[r2SCAN+rVV10] yttrium zirconate pyrochlore: mean atomic volume = 13.0 A^3/atom
[MACE-MPA-0 (machine-learned potential)] TaScSrBaO6 in F-43m, #216: mean atomic volume = 14.0 A^3/atom